First-principles data

A Va(Cu) center in InCuSiS₄ (I4̄) was studied in DD-RSH-CAM (remark: further charges may be stable), where its charge-state transition level (0/−) referenced to the VBM equals 1.53 eV and its charge-state transition level (0/−) under the CBM equals 1.86 eV.
A W(Nb) center in NbGaSr₂O₆ (I4/m) was studied in hybrid DFT (HSE06), where its charge-state transition level (+/0) referenced to the VBM equals 3.76 eV, its charge-state transition level (+/0) under the CBM equals 1.20 eV, its charge-state transition level (0/−) referenced to the VBM equals 4.33 eV and its charge-state transition level (0/−) under the CBM equals 0.63 eV.
A Va(Te) center in Y₄GeTe₄ (C2/m) (site 4i at 0.4 0 0.6) was studied in r²SCAN+rVV10 with HSE06 band edges (remark: further charges may be stable), where its charge-state transition level (2+/+) referenced to the VBM equals 0.14 eV, its charge-state transition level (2+/+) under the CBM equals 0.03 eV, its charge-state transition level (+/0) referenced to the VBM equals 0.17 eV and its charge-state transition level (+/0) under the CBM equals 0.01 eV.
Within PBE0, the Li(Ga)–Hᵢ pair in monoclinic Ga₂O₃ (remark: the host may rearrange around Li_Ga–H_i(+2)) is found to have a charge-state transition level (2+/+) referenced to the VBM of 1.01 eV.
Within PBE0, the C(N)–C(N) pair in h-BN (P6₃/mmc) is found to have a charge-state transition level (+/0) referenced to the VBM of 0.66 eV, a charge-state transition level (0/−) referenced to the VBM of 2.51 eV and a charge-state transition level (−/2−) referenced to the VBM of 4.19 eV.
Within r²SCAN with HSE06 band edges, a Va(F) center in ZnBaF₄ (Cmc2₁) (site 4a at 0 0.47 0.36) is found to have a charge-state transition level (+/−) referenced to the VBM of 5.19 eV and a charge-state transition level (+/−) under the CBM of 1.94 eV.
Within r²SCAN with HSE06 band edges, a Nᵢ center in orthorhombic ZnSiN₂ is found to have a charge-state transition level (2+/+) referenced to the VBM of 0.92 eV, a charge-state transition level (2+/+) under the CBM of 3.94 eV, a charge-state transition level (+/0) referenced to the VBM of 2.17 eV, a charge-state transition level (+/0) under the CBM of 2.68 eV, a charge-state transition level (0/−) referenced to the VBM of 2.92 eV and a charge-state transition level (0/−) under the CBM of 1.93 eV.
Within r²SCAN+rVV10 with HSE06 band edges, a Va(In) center in In₄Se₃ (Pnnm) (site 4g at 0.1 0.43 0) is found to have a charge-state transition level (0/−) referenced to the VBM of 0.01 eV and a charge-state transition level (0/−) under the CBM of 0.59 eV.
Within hybrid DFT (HSE06), an As(Ge) center in Pb₃GeO₅ (P2₁) is found to have a charge-state transition level (+/−) referenced to the VBM of 2.59 eV and a charge-state transition level (+/−) under the CBM of 0.72 eV.
An Al(S) center in chalcopyrite AlCuS₂ was studied in hybrid DFT (HSE06), where its charge-state transition level (−/2−) referenced to the VBM equals 3.06 eV and its charge-state transition level (−/2−) under the CBM equals 0.09 eV.
A Li(Mg) center in T2-Al₂MgC₂ (P3̄m1) was studied in r²SCAN with HSE06 band edges, where its charge-state transition level (0/−) referenced to the VBM equals 0.02 eV and its charge-state transition level (0/−) under the CBM equals 2.47 eV.
An Al(Si) center in CdSiSb₂ (I4̄2d) was studied in r²SCAN+rVV10 with HSE06 band edges, where its charge-state transition level (0/−) referenced to the VBM equals 0.01 eV and its charge-state transition level (0/−) under the CBM equals 0.93 eV.
Within DFT (r2SCAN), the As(Ga)–Cu(Ga) pair in GaAs (remark: at or just beyond a band edge in HSE06) is found to have a charge-state transition level (−/2−) referenced to the VBM of 1.13 eV.
Within hybrid DFT (HSE06), a N(S) center in In₂CaS₄ (Cccm) (site 8l at 0.21 0.93 0) is found to have a charge-state transition level (2+/+) referenced to the VBM of 0.72 eV, a charge-state transition level (2+/+) under the CBM of 2.39 eV, a charge-state transition level (+/−) referenced to the VBM of 1.34 eV and a charge-state transition level (+/−) under the CBM of 1.77 eV.
Within DFT (r2SCAN), the Cl(Te)–Hᵢ pair in ZnTe is found to have a charge-state transition level (2+/0) referenced to the VBM of 0.09 eV.
Within hybrid DFT (HSE06), La on Sr's site in Sr2NbN3 (C2/c) (site 8f at 0.23 0.12 0.42) is found to have a charge-state transition level (+/0) referenced to the VBM of 2.89 eV, a charge-state transition level (+/0) under the CBM of 0.47 eV, a charge-state transition level (0/−) referenced to the VBM of 3.10 eV and a charge-state transition level (0/−) under the CBM of 0.26 eV.